First-principles data

Q: What does r2SCAN+rVV10 give for vanadium at the Mg position in Mg3CdTe4 (magnesium cadmium telluride) (P-43m) (chemically ordered alloy)?
A: The nearest-neighbour distance d_NN of V (neighbour: Te), charge +1 is 2.68 Å, the displacement of V from the lattice site in charge state +1 is 0.01 Å, the nearest-neighbour distance d_NN of V (neighbour: Te), charge 0 is 2.75 Å and the displacement of V from the lattice site in charge state 0 is 0.17 Å.